{"formula": "amorphous Ga-Zn oxide (Ga:Zn = 1:1)", "case": "O atom (neighbours Ga at 1.84 Å (which has 4 O), Zn at 1.93 Å (4 O), Zn at 2.12 Å (4 O), Zn at 2.20 Å (4 O)), defect-free, quenched sample 8, 1 eV broadening, energy scale calibrated to ZnO's measured peak", "xc": "r2SCAN with a full core hole", "remark": "not checked against measurements; a learned potential made the glass", "peak cross-section of the O K-edge absorption (1st of 2 peaks) [Mb]": 1.39, "peak cross-section of the O K-edge absorption (2nd of 2 peaks) [Mb]": 0.43}
{"formula": "amorphous 3:1:1 indium-gallium-zinc oxide", "case": "O atom (neighbours Ga at 1.85 Å (which has 5 O), In at 2.09 Å (5 O), In at 2.21 Å (6 O)), melt-quench model no. 7, without defects, 1 eV smearing, energy calibration from the experimental ZnO peak position", "xc": "r2SCAN with a full core hole", "remark": "not checked against measurements; a learned potential made the glass", "peak cross-section of the O K-edge absorption (1st of 3 peaks) [Mb]": 0.76, "peak cross-section of the O K-edge absorption (2nd of 3 peaks) [Mb]": 0.87, "peak cross-section of the O K-edge absorption (3rd of 3 peaks) [Mb]": 0.43}
{"formula": "gallium zinc oxide (amorphous, 2 Ga per 1 Zn)", "case": "O atom (neighbours Ga at 1.83 Å (which has 5 O), Ga at 1.85 Å (4 O), Zn at 1.99 Å (4 O)), melt-quench model no. 4, without defects, 1 eV smearing, energy calibration from the experimental ZnO peak position", "xc": "r2SCAN with half a core hole", "remark": "not checked against measurements; a learned potential made the glass", "peak cross-section of the O K-edge absorption (1st of 3 peaks) [Mb]": 0.83, "peak cross-section of the O K-edge absorption (2nd of 3 peaks) [Mb]": 1.24, "peak cross-section of the O K-edge absorption (3rd of 3 peaks) [Mb]": 0.54}
{"formula": "indium zinc oxide (amorphous, 1 In per 5 Zn)", "case": "O atom (neighbours Zn at 1.96 Å (which has 4 O), Zn at 1.99 Å (4 O), In at 2.12 Å (5 O), Zn at 2.19 Å (5 O)), defect-free cell from quench 1, reconstructed into a lower-energy geometry, 1 eV spectral smearing, energy scale anchored to the experimental peak of ZnO", "xc": "r2SCAN with half a core hole", "remark": "not checked against measurements; a learned potential made the glass", "peak cross-section of the O K-edge absorption (1st of 3 peaks) [Mb]": 1.05, "peak cross-section of the O K-edge absorption (2nd of 3 peaks) [Mb]": 1.11, "peak cross-section of the O K-edge absorption (3rd of 3 peaks) [Mb]": 0.44}
{"formula": "gallium zinc oxide (amorphous, 1 Ga per 2 Zn)", "case": "O atom (of a hydroxyl; neighbours Zn at 2.00 Å (which has 4 O), Zn at 2.05 Å (4 O), Zn at 2.34 Å (5 O); H at 0.981 Å; 0.98 Å from the defect) at interstitial H (charge +1; as a hydroxyl; nearest metals Zn at 2.3 Å, Zn at 2.4 Å, Ga at 2.6 Å, Zn at 2.7 Å and Zn at 3.1 Å), 1 eV broadening, energies calibrated against the measured ZnO peak", "xc": "r2SCAN with half a core hole", "remark": "not checked against measurements; a learned potential made the glass; includes a lasting rearrangement of the glass", "peak cross-section of the O K-edge absorption (1st of 2 peaks) [Mb]": 1.47, "peak cross-section of the O K-edge absorption (2nd of 2 peaks) [Mb]": 0.48}
{"formula": "amorphous 3:1:2 indium-gallium-zinc oxide", "case": "mean spectrum of 8 random O atoms, melt-quench model no. 6, without defects, 1 eV smearing, energy calibration from the experimental ZnO peak position", "xc": "r2SCAN with a full core hole", "remark": "not checked against measurements; a learned potential made the glass", "peak cross-section of the O K-edge absorption (the only peak) [Mb]": 0.97}
{"formula": "InGaZnO4 quenched into the amorphous state at 270 K ps⁻¹", "case": "O atom (neighbours Ga at 1.82 Å (which has 4 O), Ga at 1.94 Å (5 O), Zn at 1.99 Å (4 O)), melt-quench model no. 8, without defects, 1 eV smearing, energy calibration from the experimental ZnO peak position", "xc": "r2SCAN with a full core hole", "remark": "not checked against measurements; a learned potential made the glass", "peak cross-section of the O K-edge absorption (1st of 4 peaks) [Mb]": 1.11, "peak cross-section of the O K-edge absorption (2nd of 4 peaks) [Mb]": 0.65, "peak cross-section of the O K-edge absorption (3rd of 4 peaks) [Mb]": 0.60, "peak cross-section of the O K-edge absorption (4th of 4 peaks) [Mb]": 0.67}
{"formula": "gallium zinc oxide (amorphous, 1 Ga per 5 Zn)", "case": "O atom (neighbours Ga at 1.86 Å (which has 4 O), Zn at 2.00 Å (4 O), Zn at 2.01 Å (4 O), Zn at 2.16 Å (4 O)), melt-quench model no. 3, without defects, 1 eV smearing, energy calibration from the experimental ZnO peak position", "xc": "LAK with a full core hole on r2SCAN geometries", "remark": "not checked against measurements; a learned potential made the glass", "peak cross-section of the O K-edge absorption (1st of 3 peaks) [Mb]": 0.97, "peak cross-section of the O K-edge absorption (2nd of 3 peaks) [Mb]": 0.97, "peak cross-section of the O K-edge absorption (3rd of 3 peaks) [Mb]": 0.53}